Simulation summary

* AlB2-type hafnium diboride, Cd substitutional on Hf, 1 of 8 replaced: DFT-r2SCAN substitution energy 6.02 eV
* ZnCu2GeTe4 (I-42m, no. 121), Co substitutional on Zn, 1 of 4 replaced: DFT-HSE06 (remark: doubtful: it includes the strain energy of another functional's geometry) substitution energy 0.27 eV
* HgCdSTe (R3m), As substituting for S, 1 in 7: DFT-HSE06 (remark: doubtful: it includes the strain energy of another functional's geometry) substitution energy 1.25 eV
* GaCu2Hf2 (P4/mbm, no. 127), Ge substitutional on Ga, 1 of 6 replaced: PET-OMAD-S (machine-learned potential) substitution energy -0.13 eV
* AlGa5N5As (P3m1, no. 156), Zn substitutional on Ga (site 1 of 5), 1 of 20 replaced: DFT-r2SCAN (remark: doubtful) substitution energy 0.11 eV
* Pd2CuAl4 (P4/mmm), Ge substituting for Al, 1 in 16: MACE-MPA-0 (machine-learned potential) substitution energy 0.82 eV
* Ga2B2P3Sb (P1), Se substituting for P (site 2 of 6), 1 in 12: DFT-r2SCAN (remark: doubtful) substitution energy 1.18 eV
* kawazulite (Bi2Te2Se), Sc substitutional on Bi, 1 of 14 replaced: DFT-r2SCAN (remark: doubtful: it includes the strain energy of another functional's geometry) substitution energy -3.20 eV
* Ba2WO3F4 (Cc), P substituting for O (site 2 of 3), 1 in 12: WC (remark: doubtful: it includes the strain energy of another functional's geometry) substitution energy 6.50 eV
* RuVNb4 (P4/mmm, no. 123), Cu substitutional on Ru, 1 of 4 replaced: r²SCAN+SOC substitution energy 1.73 eV
* Mo3Te4 (R-3, no. 148), Au substitutional on Mo, 1 of 12 replaced: PET-OMat-S (machine-learned potential) substitution energy 1.19 eV
* HgCd4S3Te2 (Cm, no. 8), Bi substitutional on Te (next to 2 Cd and 2 Hg), 1 of 6 replaced: r²SCAN+SOC (remark: doubtful: it includes the strain energy of another functional's geometry) substitution energy 1.54 eV
* GaNaTe2 (I-42d, no. 122), Si substitutional on Ga, 1 of 8 replaced: PET-OMat-S (machine-learned potential) substitution energy 1.20 eV
* InPd5 (R32, no. 155), Zn substitutional on Pd (next to 2 In and 10 Pd), 1 of 20 replaced: r²SCAN+rVV10 substitution energy -0.84 eV
* alpha-diniobium carbide (Pnma, no. 62), Ge substitutional on C, 1 of 8 replaced: DFT-HSE06 substitution energy 4.06 eV
* PbFrSb (C2/m, no. 12), Te substitutional on Sb, 1 of 12 replaced: PET-MAD-S 1.6 (machine-learned potential) substitution energy -0.49 eV
* Ga3NPSb (C2), Te substituting for Sb, 1 in 5: DFT-r2SCAN substitution energy -0.34 eV
* B13C2 (R-3m, no. 166), Ga substitutional on B (next to 5 B and 1 C), 1 of 52 replaced: DFT (LDA) (remark: doubtful: it includes the strain energy of another functional's geometry) substitution energy 2.54 eV
* BeCN2 (I-4m2, no. 119), Ge substitutional on C, 1 of 9 replaced: DFT-HSE06 (remark: doubtful: it includes the strain energy of another functional's geometry) substitution energy 4.18 eV
* Sn2Si3C2Ge3 (I-4m2), In substituting for Si (next to 4 C), 1 in 15: SevenNet-l3i5 (machine-learned potential) substitution energy -0.09 eV
* L12 Pd3Fe, Sc substitutional on Pd, 1 of 24 replaced: optPBE-vdW (remark: doubtful: it includes the strain energy of another functional's geometry) substitution energy -1.87 eV
* Ca2OsInO6 (P21/c), Ga substituting for In, 1 in 4: r²SCAN+D3(BJ)-ATM (remark: not the ground state) substitution energy -0.35 eV
* Mg2BaP2 (I4/mmm, no. 139), Se substitutional on P, 1 of 18 replaced: optB88-vdW (remark: doubtful: it includes the strain energy of another functional's geometry) substitution energy -0.51 eV
* pyrochlore-type indium disilicate, Cr substitutional on Si, 1 of 8 replaced: DFT-PBEsol substitution energy 3.06 eV